Calculated properties

1. Hf₃CN₂ (space group I4/mmm), neutral point defect Oᵢ, 30-atom supercell: PW91 density of states within about 0.4 eV of the Fermi level 0.209 states/eV per atom
2. RuNi₂AgAl₄ (space group R3̄m): GGA-PBE density of states within about 0.4 eV of the Fermi level 0.314 states/eV per atom
3. Ba₃Al₂Si₂ (space group Immm), neutral point defect V(Si), 35-atom supercell: GGA-PBE density of states within about 0.4 eV of the Fermi level 0.601 states/eV per atom
4. In₂GaAs₂Sb (space group P3m1): LAK density of states within about 0.4 eV of the Fermi level 0.042 states/eV per atom
5. Mg5Al3 (space group C2), Cd substituting for Mg (site 3 of 3), 5% Cd: LAK density of states within about 0.4 eV of the Fermi level 0.380 states/eV per atom
6. NiAl (space group R-3m): r²SCAN density of states within about 0.4 eV of the Fermi level 0.473 states/eV per atom
7. ordered Ta₀.₅Nb₀.₅Se₀.₅S₀.₅Te (space group P3m1), point defect P(S) (next to 3 Nb), 1 out of 6: r2SCAN+rVV10 density of states within about 0.4 eV of the Fermi level 0.676 states/eV per atom
8. Sn2SiGe3 (space group P3m1), In substituting for Sn (next to 4 Ge), 1 in 8: DFT-LDA density of states within about 0.4 eV of the Fermi level 0.137 states/eV per atom
9. indium bismuthide (space group P4/nmm), point defect Sn(Bi), 12.5% Sn doping: WC density of states within about 0.4 eV of the Fermi level 0.398 states/eV per atom
10. Cs₄Au₇Sn₂ (space group R3̄m): r²SCAN density of states within about 0.4 eV of the Fermi level 0.258 states/eV per atom
11. ordered Ga₀.₅Al₀.₅P₀.₅Sb₀.₅ (space group R3m), neutral point defect Al(P), 28-atom supercell: MS2 density of states within about 0.4 eV of the Fermi level 0.208 states/eV per atom
12. delta-niobium dihydride, point defect F(H), 1 out of 16: GGA-PBE density of states within about 0.4 eV of the Fermi level 0.349 states/eV per atom
13. BaZrAl₄Ge₄ (space group P2/m), point defect In(Ge) (4-fold site), 25% In doping: r2SCAN+rVV10 density of states within about 0.4 eV of the Fermi level 0.374 states/eV per atom
14. Ta₂NbWAl₁₂ (space group Pmmm): GGA-PBEsol density of states within about 0.4 eV of the Fermi level 0.242 states/eV per atom
15. CsRb₃Au₇Sn₂ (space group R3m): GGA-PBEsol density of states within about 0.4 eV of the Fermi level 0.260 states/eV per atom, energy of mixing from Cs4Au7Sn2 and Rb4Au7Sn2 in the R-3m structure 1.028 meV/atom
16. ThOs₂B₂ (space group Fddd): GGA-PBEsol density of states within about 0.4 eV of the Fermi level 0.350 states/eV per atom